Computed values

| formula | case | functional | remark | result |
|---|---|---|---|---|
| (001)-cut slab of alpha-PbO2-type TiO2 (Pbcn) with 6 cationic layers and vacuum on both sides | orientation referred to a 4.5 Å × 5.5 Å × 4.9 Å cell, 2×1 periodic cell, after adsorption of 2 HF per 50 Å² on each face | r2SCAN on r2SCAN+rVV10 geometries | not checked against measurements; sensitive to the arrangement of H | abs(E_vac(top face) − E_vac(bottom face)) 0.00 eV |
| slab model of the tetragonal ZrO2 (001) surface (P42/nmc, free-standing, 2 cation layers) | Miller indices referred to a 3.6 × 3.6 × 5.2 Å cell, 2 H2O adsorbed per 26 Å² surface cell on each side | HSE06 on r2SCAN+rVV10 geometries | not checked against measurements; it may have no barrier to the lower form; sensitive to the arrangement of H; only metastable | abs(E_vac(top face) − E_vac(bottom face)) 0.65 eV; ionisation energy change ΔIE from the bare film (bulk band-edge reference, two-face average) -1.66 eV |
| a free-standing (010) film of 10 cation layers cut from β (C2/m) Ga2O3 | indexed on a 12.2 × 3.0 × 5.8 Å cell, with 3 NH3 taken up on each face per 69 Å² cell | r2SCAN+rVV10 | not checked against measurements; sensitive to the arrangement of H | abs(E_vac(top face) − E_vac(bottom face)) 0.00 eV |
| a free-standing (010) film of 6 cation layers cut from non-polar orthorhombic (Pbcn) HfO2 | indexed on a 4.9 × 5.7 × 5.2 Å cell, with 2 H2O taken up on each face per 25 Å² cell | r2SCAN+rVV10 | not checked against measurements; it may have no barrier to the lower form; sensitive to the arrangement of H; only metastable | abs(E_vac(top face) − E_vac(bottom face)) 0.03 eV; ionisation energy change ΔIE from the bare film (bulk band-edge reference, two-face average) -1.09 eV |
| a free-standing (010) film of 6 cation layers cut from non-polar orthorhombic (Pbcn) Hf0.5Zr0.5O2 | indexed on a 4.9 × 5.7 × 5.2 Å cell, Hf and Zr in alternate planes, with 1 H2O taken up on each face per 26 Å² cell | PBEsol on r2SCAN+rVV10 geometries | not checked against measurements; it may have no barrier to the lower form; sensitive to the arrangement of H; only metastable | abs(E_vac(top face) − E_vac(bottom face)) 0.50 eV |